ordered CuIn0.75Ga0.25O2 (P2/m, no. 10), neutral missing oxygen atom (site 2 of 4), 32 atoms per supercell, pure elements as reference by DFT-HSE06 (remark: doubtful: it includes the strain energy of another functional's geometry) → formation energy E_f 4.09 eV
Mo2Ru4CuAl (R-3m, no. 166), neutral missing molybdenum atom, 32 atoms per supercell, pure elements as reference by r2SCAN+SOC (remark: doubtful: it includes the strain energy of another functional's geometry) → formation energy E_f 3.28 eV
Hf5Te8 (C2/m, no. 12), neutral boron interstitial defect, hafnium-rich, 26 atoms/cell by SevenNet-l3i5 (machine-learned potential) → formation energy E_f 1.10 eV
Pt7Ge (Fm-3m, no. 225), neutral missing platinum atom (next to 2 Ge and 10 Pt), germanium-rich, 32 atoms/cell by DFT-HSE06 (remark: doubtful: it includes the strain energy of another functional's geometry) → formation energy E_f 0.42 eV
Ti3Fe8Pt (P3m1, no. 156), neutral missing iron atom (site 2 of 4), 36 atoms per supercell, pure elements as reference by r2SCAN+rVV10 (remark: doubtful: it includes the strain energy of another functional's geometry) → formation energy E_f 1.08 eV
Zr2Nb2Pd (I4/mmm, no. 139), neutral missing zirconium atom, 25 atoms per supercell, pure elements as reference by DFT-r2SCAN → formation energy E_f 3.00 eV
Rb2Cd5As4 (Cmcm, no. 63), neutral missing arsenic atom (site 2 of 2), 44 atoms per supercell, pure elements as reference by r2SCAN+D4 (remark: doubtful: it includes the strain energy of another functional's geometry) → formation energy E_f 2.42 eV
Pt5AlSn (P4/mmm, no. 123), neutral missing platinum atom (11-fold site), 28 atoms per supercell, pure elements as reference by DFT-HSE06 (remark: doubtful: it includes the strain energy of another functional's geometry) → formation energy E_f 1.65 eV